When Al₂PAs (Pmn2₁) (-1.2% [010] uniaxial strain) is calculated with vdW-DF-cx, the directional harmonic mean hole mass ⟨1/mh*⟩⁻¹ is 0.403 mₑ.

When bismuthinite (bismuth sulphide) (uniaxial ε_[001] = -3%, ε⊥ = 0) is calculated with rev-vdW-DF2, the directional harmonic mean hole mass ⟨1/mh*⟩⁻¹ is 0.789 mₑ, the E_strain is 5.354 meV atom⁻¹ and the longitudinal stress in uniaxial tension (+) or compression (−) is -2.272 GPa.

When Si₂C₃ (C2/m) is calculated with GLLB-SC, the directional harmonic mean hole mass ⟨1/mh*⟩⁻¹ is 0.415 mₑ.

When InAlO3 (R3c) (-0.5% biaxial strain in the (0001) plane) is calculated with SCAN, the directional harmonic mean hole mass ⟨1/mh*⟩⁻¹ is 2.451 mₑ, the E_strain is 1.131 meV atom⁻¹ and the average in-plane stress (tensile positive) is -2.657 GPa.

When Kr (krypton) (P6₃/mmc) (+2% [11̄00] uniaxial strain) is calculated with rVV10 (remark: doubtful), the directional harmonic mean hole mass ⟨1/mh*⟩⁻¹ is 1.772 mₑ.

We ran r²SCAN on Ca₂As₂O₇ (dicalcium diarsenate) (P1̄) (remark: doubtful) and found that its directional harmonic mean hole mass ⟨1/mh*⟩⁻¹ is 3.184 mₑ.

When C3H6MoN2O6 (P21/m) (at 4.5 GPa) is calculated with HSE (remark: doubtful), the directional harmonic mean hole mass ⟨1/mh*⟩⁻¹ is 2.009 mₑ.

We ran r²SCAN on K₂PbHfSe₄ (potassium lead hafnium selenide) (P2/m) and found that its directional harmonic mean hole mass ⟨1/mh*⟩⁻¹ is 0.388 mₑ, its shear modulus (VRH average) is 24.24 GPa, its VRH-averaged elastic modulus E is 60.17 GPa, its ν_VRH is 0.241 and its longitudinal wave speed cL in a polycrystal is 3.560 km s⁻¹.

When Ba3SSe2 (Immm) is calculated with TASK, the directional harmonic mean hole mass ⟨1/mh*⟩⁻¹ is 0.626 mₑ.

We ran SCAN on KTlCa₂Br₆ (potassium thallium calcium bromide) (R3) (in the KTlPb₂Br₆ lattice) and found that its directional harmonic mean hole mass ⟨1/mh*⟩⁻¹ is 3.426 mₑ.

When ZnGaAlS₄ (zinc gallium aluminum sulfide) (I4̄) ((001) in-plane biaxial strain of -2.4%) is calculated with r2SCAN+rVV10 (remark: doubtful), the directional harmonic mean hole mass ⟨1/mh*⟩⁻¹ is 0.579 mₑ.

When B2S2O9 (C2) (at 1.5 GPa) is calculated with PBEsol+D3(BJ) (remark: doubtful), the directional harmonic mean hole mass ⟨1/mh*⟩⁻¹ is 2.641 mₑ.

We ran LDA on LuBr₃ (lutetium tribromide) (P6₃/m) (remark: doubtful) and found that its directional harmonic mean hole mass ⟨1/mh*⟩⁻¹ is 0.617 mₑ.

We ran GGA-PBEsol on Li7BiO6 (R3) (remark: doubtful) and found that its directional harmonic mean hole mass ⟨1/mh*⟩⁻¹ is 3.131 mₑ.

We ran SCAN on NbTa₂SbO₁₀ (Cm) (remark: doubtful) and found that its directional harmonic mean hole mass ⟨1/mh*⟩⁻¹ is 2.074 mₑ.

When Sn₄PtNiFe₂V₄ (I4̄) is calculated with LDA, the directional harmonic mean hole mass ⟨1/mh*⟩⁻¹ is 1.293 mₑ.